First-principles data

| compound | space group | functional | average interband contribution to Im(ε) in the 800–2500 nm range |
|---|---|---|---|
| Sc6PtP2S3 | C2/m, no. 12 | r²SCAN | 24 |
| BaIr2Ga2 | I4/mmm, no. 139 | r²SCAN | 30 |
| ScHfCu4 | P4/mmm, no. 123 | r²SCAN | 20 |
| VWPd6 | P-6m2, no. 187 | r²SCAN | 45 |
| BaRhN | P4_2/mmc, no. 131 | r²SCAN | 7.9 |
| NdFe4Al8 | I4/mmm, no. 139 | r²SCAN | 32 |
| Nb2ZnAl3 | P63/mmc | r²SCAN | 32 |
| Y2AlSi2 | P4/mbm, no. 127 | r²SCAN | 22 |